Computed values

(COS)(CO2)7(100) slab (space group P21)
functional: r²SCAN+rVV10
surface energy: 0.12 J/m^2

Na2O (space group Pnma)
functional: HSE
calculated bandgap: 3.49 eV

Si5As6O25 (space group P-1)
functional: r²SCAN
net spin moment: 0.00 μB per atom

Ge3SiO8 (space group P3221)
functional: HSE
calculated min. direct gap: 5.89 eV
D_calc: 3.76 g/cm^3
energy above the lowest-energy combination of other phases: 17 meV per atom

ScNi2Pt9CuZn3 (space group Pmmm), (101) surface
functional: RPBE
RPBE adsorption energy of H: -0.53 eV
energy of adsorption of OH (GGA-RPBE): -0.45 eV
difference in adsorption energy (H minus OH) calculated with the RPBE functional: -0.07 eV

Ti28N33 (space group Fmmm)
functional: r²SCAN
weighted surface energy of the Wulff shape: 1.12 J/m^2
Wulff area fraction of the main facet family: 40 %
flatness of the Wulff polyhedron: 1.28
particle elongation (Gibbs–Wulff construction): 1.11
sphericity of the Wulff shape: 0.80
formation energy of a 5-nanometer particle: -1.680 eV per atom

Rb3BiO3 (space group P213)
functional: HSE
calculated min. direct gap: 4.25 eV
calculated band-gap energy (incl. SOC): 4.17 eV
D_calc: 4.87 g/cm^3
energy above the lowest-energy combination of other phases: -101 meV per atom

CsBa6ScRu4O18 (space group P-3m1)
functional: r²SCAN+rVV10
net spin moment: 0.00 μB per atom

BiAsO4 (space group C2/c)
functional: r²SCAN
D_calc: 8.46 g/cm^3
energy above the lowest-energy combination of other phases: 139 meV per atom
crystal binding energy relative to isolated atoms: 4.01 eV per atom
experiment: BiAsO4 (phase not stated): density 7.14 g/cm³

Mn3Ti2N5 (space group I4/mmm)
functional: r²SCAN
D_calc: 5.82 g/cm^3
energy above the lowest-energy combination of other phases: 25 meV per atom
crystal binding energy relative to isolated atoms: 5.41 eV per atom
electronic DOS g(E_F): 0.33 per eV per atom

FeW17S36 (space group Amm2)
functional: r²SCAN+rVV10
volume per atom: 18.1 Å³/atom

Ni4Pt3 (space group R-3m)
functional: r²SCAN
formation energy per atom: -0.03 eV per atom

V5Mn4Fe2(10-11) slab (space group R-3m)
functional: r²SCAN
surface energy: 2.44 J/m^2

Ba6Mg20In3 (space group R-3m), pair: In Mg
functional: a learned potential, in random cells that it relaxed and DFT didn't
chemical ordering energy from an ML potential on its own optimized structures, without DFT reoptimization: 15 meV per atom

La5ON4(100) slab (space group I4/m)
functional: GGA-PBEsol
surface energy: 0.86 J/m^2

NbGe2 (space group Pnma)
functional: r²SCAN
energy cost of the most favourable interchange of two atoms of different species: 2.27 eV